compound; space group; case; theory; remark; result
V3WS4Se4; P-6m2; -; LDA; -; "mean density of states in a window of roughly ±0.4 eV centred on EF 0.521 states/eV per atom; degree of spin polarisation around EF -6.53 %; maximum local spin moment 0.478 μB"
FePt2Ni9; P4/mmm; +1% uniaxial strain along [001]; LDA; -; "mean density of states in a window of roughly ±0.4 eV centred on EF 1.402 states/eV per atom; degree of spin polarisation around EF -45.96 %; maximum local spin moment 2.805 μB"
TiSiGe; C2/m; +2.4% biaxial strain in the (001) plane, other dimensions held; revTPSS; -; mean density of states in a window of roughly ±0.4 eV centred on EF 0.347 states/eV per atom
NbZr2W3N6; P3m1; -; rVV10; -; mean density of states in a window of roughly ±0.4 eV centred on EF 0.481 states/eV per atom
In6NSb5; P-4m2; -; PBE; -; mean density of states in a window of roughly ±0.4 eV centred on EF 0.173 states/eV per atom
orthorhombic LaBCO; -; -1.6% biaxial strain in the (001) plane; r2SCAN; doubtful; mean density of states in a window of roughly ±0.4 eV centred on EF 0.253 states/eV per atom
TaTi2C2Si; P-6m2; -; AM05; -; mean density of states in a window of roughly ±0.4 eV centred on EF 0.360 states/eV per atom
GeSiCSn; P3m1; -; rSCAN; -; mean density of states in a window of roughly ±0.4 eV centred on EF 0.124 states/eV per atom
FeCl2 (iron(II) chloride); C2/m; on the lattice of MnCl2; revPBE; doubtful; mean density of states in a window of roughly ±0.4 eV centred on EF 0.870 states/eV per atom
CaCeCoO4; Aem2; -; LDA; doubtful; "mean density of states in a window of roughly ±0.4 eV centred on EF 0.966 states/eV per atom; maximum local spin moment 0.000 μB; degree of spin polarisation around EF 26.40 %"
CuIn2Al3O8; Cm; -1.5% biaxial strain in the (001) plane; LDA; -; "mean density of states in a window of roughly ±0.4 eV centred on EF 0.102 states/eV per atom; E_strain 4.264 meV/atom; average in-plane normal stress (+ tensile, − compressive) -4.031 GPa"
Ti6NbN7; R-3m; -; r2SCAN; -; mean density of states in a window of roughly ±0.4 eV centred on EF 0.422 states/eV per atom
Ta2WCo9; R3m; +1.5% uniaxial strain along [0001], other dimensions held; PBEsol; -; "mean density of states in a window of roughly ±0.4 eV centred on EF 1.001 states/eV per atom; E_strain 4.073 meV/atom; uniaxial stress (tension positive) 7.673 GPa"
Si6C5Ge; Cm; -; PBEsol; -; mean density of states in a window of roughly ±0.4 eV centred on EF 0.082 states/eV per atom
Ru4PdNi3Si4; Pm; +1% uniaxial strain along [010]; PBEsol; -; "mean density of states in a window of roughly ±0.4 eV centred on EF 0.718 states/eV per atom; E_strain 0.930 meV/atom; uniaxial stress (tension positive) 2.534 GPa"
Ba3Fe2O5Te; P4/mmm; -; PBEsol; -; "mean density of states in a window of roughly ±0.4 eV centred on EF 0.465 states/eV per atom; degree of spin polarisation around EF -30.04 %; maximum local spin moment 3.347 μB"